Computed values

a-Ga-Zn-O (cation ratio Ga:Zn = 1:5), Zn atom (bonded to 3 O; 2.81 Å from the defect) at an O vacancy holding two H (charge 0; as two H on metals; the missing O was bonded to 1 Ga and 3 Zn; nearest metals Zn at 1.6 Å, Ga at 2.0 Å, Zn at 2.2 Å, Zn at 2.3 Å and Ga at 3.3 Å) by LAK on r2SCAN geometries (remark: such values missed their lab check; a learned potential made the glass) → ⁶⁷Zn quadrupole coupling constant (C_Q) 59.7 MHz
a-Ga-Zn-O (cation ratio Ga:Zn = 1:2), Zn atom (bonded to 5 O; to 4 O without the defect; 2.42 Å from the defect) at interstitial H (charge -1; as a hydroxyl; nearest metals Zn at 2.2 Å, Zn at 2.4 Å, Zn at 2.4 Å, Zn at 2.5 Å and Zn at 2.6 Å) by LAK on r2SCAN geometries (remark: such values missed their lab check; a learned potential made the glass; metals trap two of the electrons, and in HSE06 such forms are almost never as stable as charge +1; includes a lasting rearrangement of the glass) → ⁶⁷Zn quadrupole coupling constant (C_Q) 16.7 MHz
amorphous In-Zn oxide (In:Zn = 1:2), Zn atom (bonded to 4 O at 1.93 to 2.09 Å), defect-free, quenched sample 3 by HSE06 on r2SCAN geometries (remark: such values missed their lab check; a learned potential made the glass) → ⁶⁷Zn quadrupole coupling constant (C_Q) -13.0 MHz
a-In-Zn-O (cation ratio In:Zn = 1:5), Zn atom (bonded to 4 O at 1.96 to 2.04 Å) (the lower in coupling of 2 such), defect-free, quenched sample 6 by HSE06 on r2SCAN geometries (remark: such values missed their lab check; a learned potential made the glass; the sign means little, as η is near 1) → ⁶⁷Zn quadrupole coupling constant (C_Q) 15.1 MHz
amorphous In-Zn oxide (In:Zn = 1:3), Zn atom (bonded to 4 O; 3.13 Å from the defect) at an O vacancy holding one H (charge +1; as H on metal; the missing O was bonded to 2 In and 2 Zn; nearest metals Zn at 1.9 Å, Zn at 2.2 Å, In at 2.4 Å, In at 2.4 Å and Zn at 3.1 Å) by LAK on r2SCAN geometries (remark: such values missed their lab check; a learned potential made the glass) → ⁶⁷Zn quadrupole coupling constant (C_Q) -19.6 MHz
amorphous InGaZnO_x (In/Ga/Zn molar ratio 1/3/6), Zn atom (bonded to 4 O; 3.35 Å from the defect) at an O vacancy with one H 2.5 Å away (charge -1; as H on metal; the missing O was bonded to 1 Ga and 2 Zn; the metals nearest to the vacant site are Zn at 1.3 Å, Ga at 1.7 Å, Ga at 2.8 Å, Zn at 2.9 Å and Zn at 3.4 Å) by r2SCAN (remark: such values missed their lab check; a learned potential made the glass; metals trap two of the electrons, and in HSE06 such forms are almost never as stable as charge +1) → ⁶⁷Zn quadrupole coupling constant (C_Q) 21.4 MHz, quadrupole asymmetry parameter η 0.48
amorphous In-Ga-Zn oxide (In:Ga:Zn = 1:1:4), Zn atom (bonded to 4 O; 3.93 Å from the defect) at an O vacancy (charge +2; the missing O was bonded to 1 In and 2 Zn; nearest metals Zn at 1.9 Å, Zn at 2.2 Å, Zn at 2.6 Å, In at 3.0 Å and In at 3.4 Å) by LAK on r2SCAN geometries (remark: such values missed their lab check; a learned potential made the glass) → ⁶⁷Zn quadrupole coupling constant (C_Q) -14.0 MHz
amorphous Ga-Zn oxide (Ga:Zn = 1:1), Zn atom (bonded to 5 O; to 4 O without the defect; 3.48 Å from the defect) at an O vacancy (charge 0; the missing O was bonded to 2 Ga and 1 Zn; nearest metals Zn at 1.5 Å, Ga at 1.6 Å, Ga at 2.5 Å, Zn at 3.0 Å and Ga at 3.3 Å) by LAK on r2SCAN geometries (remark: such values missed their lab check; a learned potential made the glass) → ⁶⁷Zn quadrupole coupling constant (C_Q) -27.0 MHz
amorphous InGaZnO_x (In/Ga/Zn molar ratio 2/1/3), Zn atom (bonded to 4 O; 3.62 Å from the defect) at an O vacancy holding one H (charge -1; as H on metal; the missing O was bonded to 2 In and 2 Zn; nearest metals Zn at 1.8 Å, Zn at 1.9 Å, In at 2.4 Å, In at 3.1 Å and Zn at 3.5 Å) by r2SCAN (remark: such values missed their lab check; a learned potential made the glass; the structure isn't a minimum in HSE06; it may ionize in a larger cell; metals trap two of the electrons, and in HSE06 such forms are almost never as stable as charge +1) → ⁶⁷Zn quadrupole coupling constant (C_Q) 19.8 MHz, quadrupole asymmetry parameter η 0.70